{"compound": "the third transition state in the aqueous cleavage of the Ti-O bond of Ti(OSiH3)2(OH)-OSiH3 (a cluster model of a silicate of Ti) by HF with H3O⁺", "system": "3 further explicit waters, etchant at 1 mol/L, its parts already together, a path on which the metal first binds the new group; at this point: Ti-O breaks", "method": "ωB97M-V/SMD//B3LYP-D4", "IAO partial charge of the central Ti [e]": 1.56, "IAO partial charge of the leaving oxygen atom [e]": -0.89}